compound; symmetry; case; theory; density of electronic states g(E) within roughly 0.4 eV on either side of the Fermi level [states/eV per atom]
Ti7TaC4; R3m; W on the Ta site (W_Ta), 1 in 4; PBEsol; 0.587